Crystal  Space group  System  Method  Remark  Result
NaAu3S2  R-3m, #166  -  r2SCAN meta-GGA  -  formation energy -0.43 eV per atom
LaTeCl  P4/nmm, #129  -  r2SCAN+D4  -  magnetic moment 0.00 μB per atom
Lu4PNCl4  P-3m1, #164  -  r2SCAN meta-GGA  -  phonon-limited resistivity at 300 K 48.4 μΩ cm
NaCuZn3Te4  P63mc, #186  -  HSE06+D3  -  formation energy -0.50 eV per atom
Sb2As2Se5I2  C2, #5  gap: HSE06, wavelength: 589, thickness: 500  r2SCAN+rVV10  -  computed Kane energy of the transition across the least direct gap 0.26 eV
Na2(NO3)(OH)  Cm, #8  -  r2SCAN+rVV10  -  density 2.21 g/cm³; energy above competing phases 24 meV/atom; cohesive energy 3.78 eV/atom
α-NaSbS2  -  -  G0W0 with the Wannier-Mott model (from r2SCAN)  -  energy of the lowest direct exciton by G0W0 and the Bethe-Salpeter equation 1.77 eV
Na4WMo3O14  C2/c, #15  -  r2SCAN+rVV10  -  volume 13.9 Å³ per atom
SrCaS2  R-3m, #166  -  HSE06 hybrid DFT  -  magnetic moment 0.00 μB per atom
HgSbO3  P-31m  -  r2SCAN meta-GGA  -  electron effective mass 0.21 electron masses
HfGeTe4  Cmc21, #36  -  r2SCAN+rVV10  -  computed Kane energy of the transition across the least direct gap 0.04 eV; computed height of the onset of absorption above the band gap 0.42 eV
ScGeH  Cmcm, #63  element: H  a learned potential, harmonic, on a structure that the potential relaxed and DFT didn't  -  lowest optical phonon at Γ (negative if imaginary) by a learned potential 95 cm⁻¹; highest phonon at Γ without the LO shift by a learned potential 927 cm⁻¹; lowest phonon among the waves that double the cell (negative if imaginary) by a learned potential 67 cm⁻¹; most imaginary phonon (negative, or 0 if there is none) by a learned potential 0 cm⁻¹; top of the phonon spectrum by a learned potential 988 cm⁻¹; mean phonon frequency by a learned potential 420 cm⁻¹
NaTh2Se6  Pmm2  -  r2SCAN+rVV10  -  volume 27.7 Å³ per atom
La2CoMnO6  C2/m  -  r2SCAN meta-GGA  -  formation energy -2.83 eV per atom
NbBeB  P-6m2, #187  -  r2SCAN meta-GGA  -  phonon-limited resistivity at 300 K along the best direction in r2SCAN 14.94 μΩ cm; ratio of the highest to the lowest resistivity by direction in r2SCAN 1.06; phonon-limited resistivity at 77 K by Ziman's formula in r2SCAN 1.14 μΩ cm; rise of the phonon-limited resistivity with temperature at 300 K 0.49 % per K; Drude lifetime of the electrons at 300 K in r2SCAN 84.0 fs; plasma energy in r2SCAN 1.94 eV
Hg3ZrTe2Br6  P21/c, #14  -  r2SCAN+rVV10  -  computed Kane energy of the transition across the least direct gap 0.00 eV
HoCuAl2  R-3m  -  r2SCAN meta-GGA  -  phonon-limited resistivity at 300 K 36.8 μΩ cm
NaBiP2S6  P21, #4  -  HSE06 hybrid DFT  -  computed least direct gap 3.09 eV; computed band gap with spin-orbit coupling 2.18 eV
CaAuAs  P63/mmc  -  r2SCAN+rVV10  -  volume 22.0 Å³ per atom
YNiSi  I41md, #109  wavelength: 633, thickness: 10  PBEsol, for the best-conducting or the mean polarisation  above a zero of ε1 at 2.85 eV that is too damped to count  energy of the lowest plasmon for the best-conducting or the mean polarisation 14.93 eV
CaZn  Pm-3m, #221  wavelength: 633, thickness: 10  r2SCAN meta-GGA  -  least plasma energy over polarisations 6.39 eV; energy of the lowest plasmon 9.82 eV; width of the hyperbolic range of photon energy 0.00 eV
Cs2HfSe3  Cmcm, #63  -  the Bethe-Salpeter equation (on r2SCAN's bands)  -  binding energy of the lowest singlet exciton by the Bethe-Salpeter equation 0.564 eV; height of the first bright exciton above the lowest singlet 0.000 meV; separation of the lowest singlet from the first that isn't dark 0.000 meV; total oscillator strength of the first bright exciton 1.01 per nm³; best-polarised oscillator strength of the first bright exciton 3.0 per nm³; height of the lowest singlet exciton above the lowest triplet 75.8 meV
Ga9As7S2Cl2  Imm2, #44  -  vdW-DF3-opt2  -  volume 23.9 Å³ per atom
Li5Pt4  P-3m1  -  DFT (PBEsol)  -  lowest plasma frequency of any direction 2.38 eV; highest plasma frequency of any direction 7.65 eV; root-mean-square Fermi velocity 8.43 10⁵ m/s; resistivity times mean free path 10.6 10⁻¹⁶ Ω m²; resistivity times mean free path, along the best axis 7.5 10⁻¹⁶ Ω m²; resistivity times mean free path, along the worst axis 58.7 10⁻¹⁶ Ω m²